Simulation summary

At the G0W0@ωB97X-D3(BJ)//ωB97X-D3(BJ) level, gaseous Si(OEt)4 (name: tetraethoxysilane (TEOS)) shows a binding energy of occupied level 13 (counted from the highest, with levels of like energy grouped) of 15.8 eV, a binding energy of occupied level 14 (counted from the highest, with levels of like energy grouped) of 16.4 eV, a binding energy of occupied level 15 (counted from the highest, with levels of like energy grouped) of 16.8 eV and a binding energy of occupied level 16 (counted from the highest, with levels of like energy grouped) of 17.7 eV.
According to G0W0@ωB97X-D3(BJ)//ωB97X-D3(BJ), gaseous Zn(OSiMe3) (name: (trimethylsiloxo)zinc) (remark: not checked against measurements) has a binding energy of occupied level 13 (counted from the highest, with levels of like energy grouped) of 17.6 eV, a binding energy of occupied level 14 (counted from the highest, with levels of like energy grouped) of 17.8 eV, a binding energy of occupied level 15 (counted from the highest, with levels of like energy grouped) of 21.8 eV, a binding energy of occupied level 16 (counted from the highest, with levels of like energy grouped) of 22.6 eV and a binding energy of occupied level 17 (counted from the highest, with levels of like energy grouped) of 28.5 eV.
At the G0W0@ωB97X-D3(BJ)//ωB97X-D3(BJ) level, gaseous CHF2CH2 (name: 2,2-difluoroethyl radical) (remark: not checked against measurements) shows a binding energy of occupied level 13 (counted from the highest, with levels of like energy grouped) of 25.5 eV, a binding energy of occupied level 14 (counted from the highest, with levels of like energy grouped) of 37.3 eV and a binding energy of occupied level 15 (counted from the highest, with levels of like energy grouped) of 39.0 eV.
According to G0W0@ωB97X-D3(BJ)//ωB97X-D3(BJ), gaseous Ti(NH2)3(NMe2) (name: triamido(dimethylamido)titanium) (remark: not checked against measurements) has a binding energy of occupied level 13 (counted from the highest, with levels of like energy grouped) of 25.2 eV and a binding energy of occupied level 14 (counted from the highest, with levels of like energy grouped) of 27.0 eV.
According to G0W0@ωB97X-D3(BJ)//ωB97X-D3(BJ), gaseous PtOBr (name: bromooxoplatinum) (remark: not checked against measurements; a ground state's spin is unsure; spin-contaminated) has a binding energy of occupied level 13 (counted from the highest, with levels of like energy grouped) of 14.6 eV, a binding energy of occupied level 14 (counted from the highest, with levels of like energy grouped) of 15.5 eV, a binding energy of occupied level 15 (counted from the highest, with levels of like energy grouped) of 15.8 eV, a binding energy of occupied level 16 (counted from the highest, with levels of like energy grouped) of 16.1 eV, a binding energy of occupied level 17 (counted from the highest, with levels of like energy grouped) of 24.7 eV and a binding energy of occupied level 18 (counted from the highest, with levels of like energy grouped) of 29.1 eV.
At the G0W0@ωB97X-D3(BJ)//ωB97X-D3(BJ) level, gaseous TaF5(thf) (name: pentafluoro(tetrahydrofuran)tantalum) (remark: not checked against measurements) shows a binding energy of occupied level 13 (counted from the highest, with levels of like energy grouped) of 16.4 eV, a binding energy of occupied level 14 (counted from the highest, with levels of like energy grouped) of 16.7 eV, a binding energy of occupied level 15 (counted from the highest, with levels of like energy grouped) of 16.9 eV, a binding energy of occupied level 16 (counted from the highest, with levels of like energy grouped) of 18.4 eV, a binding energy of occupied level 17 (counted from the highest, with levels of like energy grouped) of 18.7 eV and a binding energy of occupied level 18 (counted from the highest, with levels of like energy grouped) of 21.1 eV.
According to G0W0@ωB97X-D3(BJ)//ωB97X-D3(BJ), gaseous Mo(NtBu)F2 (name: (tert-butylimido)difluoromolybdenum) (remark: not checked against measurements) has a binding energy of occupied level 13 (counted from the highest, with levels of like energy grouped) of 14.4 eV, a binding energy of occupied level 14 (counted from the highest, with levels of like energy grouped) of 14.7 eV, a binding energy of occupied level 15 (counted from the highest, with levels of like energy grouped) of 15.2 eV, a binding energy of occupied level 16 (counted from the highest, with levels of like energy grouped) of 15.2 eV, a binding energy of occupied level 17 (counted from the highest, with levels of like energy grouped) of 15.8 eV and a binding energy of occupied level 18 (counted from the highest, with levels of like energy grouped) of 15.8 eV.
At the G0W0@ωB97X-D3(BJ)//ωB97X-D3(BJ) level, gaseous RuCl(CO)3 (name: tricarbonylchlororuthenium) (remark: not checked against measurements) shows a binding energy of occupied level 13 (counted from the highest, with levels of like energy grouped) of 16.3 eV, a binding energy of occupied level 14 (counted from the highest, with levels of like energy grouped) of 17.1 eV, a binding energy of occupied level 15 (counted from the highest, with levels of like energy grouped) of 19.4 eV, a binding energy of occupied level 16 (counted from the highest, with levels of like energy grouped) of 19.9 eV, a binding energy of occupied level 17 (counted from the highest, with levels of like energy grouped) of 20.1 eV and a binding energy of occupied level 18 (counted from the highest, with levels of like energy grouped) of 23.2 eV.
According to G0W0@ωB97X-D3(BJ)//ωB97X-D3(BJ), gaseous Co(OH) (name: hydroxocobalt) (remark: not checked against measurements; spin-contaminated) has a binding energy of occupied level 13 (counted from the highest, with levels of like energy grouped) of 15.1 eV, a binding energy of occupied level 14 (counted from the highest, with levels of like energy grouped) of 15.4 eV and a binding energy of occupied level 15 (counted from the highest, with levels of like energy grouped) of 29.0 eV.
According to G0W0@ωB97X-D3(BJ)//ωB97X-D3(BJ), gaseous SnH(NH2)2 (name: diamidohydridotin) (remark: not checked against measurements) has a binding energy of occupied level 13 (counted from the highest, with levels of like energy grouped) of 25.9 eV and a binding energy of occupied level 14 (counted from the highest, with levels of like energy grouped) of 26.3 eV.